According to PBEsol, Fe on the Ir site (FeIr) in La2IrPd [Fm-3m, No. 225] (1 in 8) has a substitution energy of 2.1 eV.
At the HSE06 level, As substituting for S in KInS [Cmcm] (1 in 12) (remark: doubtful: it includes the strain energy of another functional's geometry) shows a substitution energy of 1.9 eV.
According to r2SCAN, Sb substituting for Ge in La3GeSe2 [C2/m] (1 in 5) has a substitution energy of -0.6 eV.
According to PBEsol, Si on the In site (SiIn) (next to 4 P) in In3Ga3P2As4 [P3m1, No. 156] (1 in 9) (remark: doubtful) has a substitution energy of 0.6 eV.
According to SevenNet-l3i5 (machine-learned potential), Sn on the Cu site (SnCu) in CuPN2 [I-42d, No. 122] (1 in 8) has a substitution energy of 2.7 eV.
According to LDA, Sn on the Al site (SnAl) in YSc2AlO6 [R3, No. 146] (1 in 4) (remark: doubtful: it includes the strain energy of another functional's geometry) has a substitution energy of 5.4 eV.
According to GAM, B on the Ga site (BGa) (site 4 of 4) in Ga4Al3N7 [Cm, No. 8] (1 in 8) (remark: doubtful: it includes the strain energy of another functional's geometry) has a substitution energy of 0.7 eV.
At the HSE06 level, W substituting for Ta in Ba2BiTaO6 [R-3] (1 in 4) (remark: doubtful: it includes the strain energy of another functional's geometry) shows a substitution energy of 3.9 eV.
According to HSE06, In on the Al site (InAl) (15-fold site) in Nb3CrAl2C2 [P3m1, No. 156] (1 in 8) has a substitution energy of 0.7 eV.
According to r2SCAN, Ti on the Nb site (TiNb) in ordered Ta0.75Nb0.25Mo [P4/mmm, No. 123] (1 in 4) has a substitution energy of 0.2 eV.
At the HSE06 level, Ca on the Cu site (CaCu) (site 1 of 2) in famatinite-type Cu3AsSe4 (1 in 12) (remark: doubtful: it includes the strain energy of another functional's geometry) shows a substitution energy of -2.4 eV.
At the GAM level, P on the Se site (PSe) in CdInAlSe4 [I-4, No. 82] (1 in 20) (remark: doubtful: it includes the strain energy of another functional's geometry) shows a substitution energy of 1.9 eV.
According to BLYP, In on the Sn site (InSn) in SnGe5 [Cm, No. 8] (1 in 6) (remark: doubtful: it includes the strain energy of another functional's geometry) has a substitution energy of 0.2 eV.
At the HSE06 level, Sn substituting for Sb in Sb2Te3 [Fdd2] (1 in 12) (remark: doubtful: it includes the strain energy of another functional's geometry) shows a substitution energy of -0.2 eV.
According to optPBE-vdW, P on the As site (PAs) in Zr3CAs [Cmcm, No. 63] (1 in 6) (remark: doubtful: it includes the strain energy of another functional's geometry) has a substitution energy of -0.4 eV.
According to r2SCAN+SOC, Bi on the Nb site (BiNb) in NbS [P-3m1, No. 164] (1 in 18) has a substitution energy of 4.4 eV.
At the PET-OMAD-S (machine-learned potential) level, Hf substituting for Rh in CsCl-type RhIn [Pm-3m] (1 in 16) shows a substitution energy of 1.3 eV.
According to HSE06, Al on the Zn site (AlZn) (site 1 of 4) in Hg3Zn4Te7 [Cm, No. 8] (1 in 12) (remark: doubtful: it includes the strain energy of another functional's geometry) has a substitution energy of 1.2 eV.
At the MACE-MPA-0 (machine-learned potential) level, Mn on the Ti site (MnTi) in TiPdGe [P31m, No. 157] (1 in 9) shows a substitution energy of 1.2 eV.
According to r2SCAN+rVV10, Mn on the W site (MnW) in Nb6WRh [Pm-3, No. 200] (1 in 4) has a substitution energy of 0.1 eV.
At the SevenNet-0 (machine-learned potential) level, Mn substituting for Sc in Sc2IrNi3 [R-3m] (1 in 8) shows a substitution energy of 1.7 eV.
According to r2SCAN+D3(BJ), C on the O site (CO) (site 1 of 2) in ZnTa2O6 [P42/mnm, No. 136] (1 in 24) has a substitution energy of 8.5 eV.
At the MACE-MPA-0 (machine-learned potential) level, Hf substituting for Sc (10-fold site) in Sc3FeSi3 [C2/m] (1 in 18) shows a substitution energy of 0.0 eV.
At the PBEsol level, Cd on the In site (CdIn) (site 2 of 4) in In4AlAsSb4 [P1, No. 1] (1 in 12) (remark: doubtful) shows a substitution energy of 0.4 eV.